{"compound": "Sr4Pd2Pt", "space_group": "R-3m", "method": "r2SCAN", "μ_0M_s [T]": 0.015, "spin polarization ratio at the Fermi level [%]": 9}
{"compound": "CrV4Se8", "space_group": "F-43m", "method": "r2SCAN", "μ_0M_s [T]": 0.42, "spin polarization ratio at the Fermi level [%]": 100}
{"compound": "Fe5Pt4Au", "space_group": "P4/mmm", "method": "r2SCAN", "μ_0M_s [T]": 1.44, "spin polarization ratio at the Fermi level [%]": -59}
{"compound": "MgMoNi14", "space_group": "P4/mmm", "method": "r2SCAN", "μ_0M_s [T]": 0.45, "spin polarization ratio at the Fermi level [%]": -77}
{"compound": "MnNiPdAl", "space_group": "F-43m", "method": "r2SCAN", "μ_0M_s [T]": 1.00, "spin polarization ratio at the Fermi level [%]": -38}
{"compound": "Ni2CoNpO8", "space_group": "Cmmm", "method": "r2SCAN+U", "μ_0M_s [T]": 0.40, "spin polarization ratio at the Fermi level [%]": -16}
{"compound": "NaCuIrBr6", "space_group": "P-31c", "method": "r2SCAN+rVV10", "μ_0M_s [T]": 0.050, "spin polarization ratio at the Fermi level [%]": -100}
{"compound": "Y3HfFe8", "space_group": "R3m", "method": "r2SCAN", "μ_0M_s [T]": 0.86, "spin polarization ratio at the Fermi level [%]": -57}
{"compound": "Y7Au2S2", "space_group": "Imm2", "method": "r2SCAN", "μ_0M_s [T]": 0.13, "spin polarization ratio at the Fermi level [%]": 25}
{"compound": "RaSr3Pd2O4F4", "space_group": "P4mm", "method": "r2SCAN", "μ_0M_s [T]": 0.009, "spin polarization ratio at the Fermi level [%]": -59}
{"compound": "CrMn2Rh", "space_group": "P4/mmm", "method": "r2SCAN", "μ_0M_s [T]": 1.05, "spin polarization ratio at the Fermi level [%]": 54}
{"compound": "Ba2UVO6", "space_group": "R-3m", "method": "r2SCAN+U", "μ_0M_s [T]": 0.24}
{"compound": "AgMn(PO4)2", "space_group": "P-1", "method": "r2SCAN+U", "μ_0M_s [T]": 0.15}
{"compound": "Ba2VOF6", "space_group": "Cc", "method": "r2SCAN+U", "μ_0M_s [T]": 0.076}
{"compound": "LiCa2HgF8", "space_group": "P-1", "method": "r2SCAN", "μ_0M_s [T]": 0.073}
{"compound": "Rh2PtGa3", "space_group": "P-3m1", "method": "r2SCAN", "μ_0M_s [T]": 0.051, "spin polarization ratio at the Fermi level [%]": -31}
{"compound": "LiBaMnH6", "space_group": "P-6m2", "method": "r2SCAN", "μ_0M_s [T]": 0.35, "spin polarization ratio at the Fermi level [%]": -13}
{"compound": "La2CrVS6", "space_group": "P21/c", "method": "r2SCAN", "μ_0M_s [T]": 0.28}
{"compound": "AgCu2SiS4", "space_group": "I-42m", "method": "r2SCAN", "μ_0M_s [T]": 0.056, "spin polarization ratio at the Fermi level [%]": -29}
{"compound": "KTl2VF6", "space_group": "P21/c", "method": "r2SCAN+U", "μ_0M_s [T]": 0.13}
{"compound": "InTiSe2", "space_group": "P-6m2", "method": "r2SCAN", "μ_0M_s [T]": 0.12, "spin polarization ratio at the Fermi level [%]": 44}
{"compound": "Pb2InNpBr8", "space_group": "P2/m", "method": "r2SCAN+U", "μ_0M_s [T]": 0.10}
{"compound": "Mn3Fe2O8", "space_group": "Pmn21", "method": "r2SCAN+U", "μ_0M_s [T]": 0.086}
{"compound": "Ba3Cu3Sc3InO12", "space_group": "I222", "method": "r2SCAN+U", "μ_0M_s [T]": 0.12}